Simulation summary

Compound; Case; Method; Remark; Result
wurtzite AlN with Ca on 6.25% of the cation sites and compensating vacancies on 2.08% of the N sites; stress-free, one quasi-random Al45Ca3N47 cell, lowest unconstrained path found for polarization reversal in 48 formula units; PBEsol; not checked against measurements; ferroelectric switching barrier 72.7 meV per formula unit
polar orthorhombic (Pca21) Hf0.5Zr0.5O2 with Sc on 3.12% of the cation sites and H on 1.56% of the anion sites; stress-free, one Zr16Hf15ScO63H SQS, homogeneous ferroelectric reversal along the tetragonal-mediated path; PBEsol; not checked against measurements; "ferroelectric switching barrier 57.1 meV per formula unit; energy difference between the reversed and initial states at fixed dopant positions 3.8 meV per formula unit; P_sp (half the switching charge along c) 53.1 μC/cm2"
Pca2₁ Hf0.5Zr0.5O2 with 6.25% Sn on the cation sites; (111)-oriented film at -2% epitaxial strain, biaxial, one Hf15Zr15Sn2O64 special quasirandom structure, uniform switching through the Pbcm phase, oxygen ions passing through the cation planes; LDA; not checked against measurements; "ferroelectric switching barrier 126.5 meV per formula unit; energy difference between the reversed and initial states at fixed dopant positions -2.2 meV per formula unit; P_sp (half the switching charge along c) 66.0 μC/cm2"
polar orthorhombic Hf0.5Zr0.5O2 (space group 29) with cation-site Ga at 12.5% and compensating O vacancies on 3.12% of the O sublattice; (001) film, equibiaxial strain 0%, one SQS realization (Hf14Zr14Ga4O62), lowest unconstrained path found for polarization switching in 32 f.u.; HSE06 on r²SCAN+rVV10 geometries; not checked against measurements; ferroelectric switching barrier 75.8 meV per formula unit
polar orthorhombic HfO2 (space group 29) with cation-site Nd at 6.25% and compensating O vacancies on 1.56% of the O sublattice; (001) film, equibiaxial strain 0%, one SQS realization (Hf30Nd2O63), lowest unconstrained path found for polarization switching in 32 f.u.; r²SCAN; not checked against measurements; ferroelectric switching barrier 33.4 meV per formula unit
wurtzite GaN co-doped with Be (16.7% of cation sites) and Ti (16.7% of cation sites); zero stress, single Ga32Be8Ti8N48 SQS, lowest-energy unconstrained switching path found, 48 f.u. reversed; PBEsol; not checked against measurements; ferroelectric switching barrier 89.6 meV per formula unit
polar orthorhombic (Pca21) HfO2 with Sn on 6.25% of the cation sites; (001) film at +2% biaxial strain, one quasi-random Hf30Sn2O64 cell, lowest unconstrained path found for polarization reversal in 32 formula units; r²SCAN+rVV10; "not checked against measurements; the path passes a structure below both polar states; its saddle is one of uniform reversal"; ferroelectric switching barrier 10.4 meV per formula unit
wurtzite-type GaN containing 2.08 at.% substitutional phosphorus on an anion basis; Ga48PN47 cell at zero stress, most favorable ferroelectric switching path found without constraints in 48 formula units; r²SCAN; not checked against measurements; ferroelectric switching barrier 110.2 meV per formula unit
cation-codoped polar orthorhombic ZrO2 containing Ba (6.25% of cation sites) and Nb (12.5% of cation sites); stress-free, one Zr26Nb4Ba2O64 SQS, homogeneous ferroelectric reversal along the tetragonal-mediated path; r²SCAN; not checked against measurements; "ferroelectric switching barrier 23.5 meV per formula unit; energy difference between the reversed and initial states at fixed dopant positions -22.2 meV per formula unit; P_sp (half the switching charge along c) 48.5 μC/cm2"
cation-codoped polar orthorhombic ZrO2 containing Sr (3.12% of cation sites) and Mo (3.12% of cation sites); 0 GPa, one Zr30SrMoO64 quasirandom supercell, spatially uniform +P to −P switching, cross-plane oxygen motion through Pbcm; LDA; not checked against measurements; "ferroelectric switching barrier 123.4 meV per formula unit; energy difference between the reversed and initial states at fixed dopant positions 0.5 meV per formula unit; P_sp (half the switching charge along c) 66.4 μC/cm2"
polar orthorhombic HfO2 (space group 29) with cation-site In at 6.25% and compensating O vacancies on 1.56% of the O sublattice; (111) film, equibiaxial strain 0%, one SQS realization (Hf30In2O63), lowest unconstrained path found for polarization switching in 32 f.u.; LDA; not checked against measurements; ferroelectric switching barrier 56.3 meV per formula unit
Pca2₁ HfO2 with 12.5% Ce on the cation sites; (111) film, equibiaxial strain -2%, one SQS realization (Hf28Ce4O64), lowest unconstrained path found for polarization switching in 32 f.u.; LDA; "not checked against measurements; the saddle is unconfirmed"; ferroelectric switching barrier 20.0 meV per formula unit
vacancy-compensated, anion-doped Pca2₁ Hf0.5Zr0.5O2 with N on 3.12% of anion sites and 1.56% of O sites empty; (111) film, equibiaxial strain 0%, one SQS realization (Hf16Zr16O61N2), lowest unconstrained path found for polarization switching in 32 f.u.; LDA; not checked against measurements; ferroelectric switching barrier 39.4 meV per formula unit
polar orthorhombic (Pca21) HfO2 with Y on 6.25% of the cation sites and compensating vacancies on 1.56% of the O sites; (001) film at +1% biaxial strain, one quasi-random Hf30Y2O63 cell, uniform polarization reversal with the polar and spacer layers swapping roles; r²SCAN+rVV10; not checked against measurements; "ferroelectric switching barrier 37.7 meV per formula unit; energy difference between the reversed and initial states at fixed dopant positions 13.5 meV per formula unit; P_sp (half the switching charge along c) 45.9 μC/cm2"
wurtzite GaN co-doped with Ca (4.17% of cation sites) and Sn (4.17% of cation sites); zero pressure, single Ga44Ca2Sn2N48 SQS realization, uniform (no nucleation or domain walls) switching through the layered hexagonal structure; LDA; not checked against measurements; "ferroelectric switching barrier 434.9 meV per formula unit; energy difference between the reversed and initial states at fixed dopant positions 2.0 meV per formula unit; P_sp (half the switching charge along c) 132.7 μC/cm2"
wurtzite ZnO co-doped with Na (16.7% of cation sites) and Ga (16.7% of cation sites); zero stress, single Zn32Na8Ga8O48 SQS, lowest-energy unconstrained switching path found, 48 f.u. reversed; r²SCAN; not checked against measurements; ferroelectric switching barrier 42.8 meV per formula unit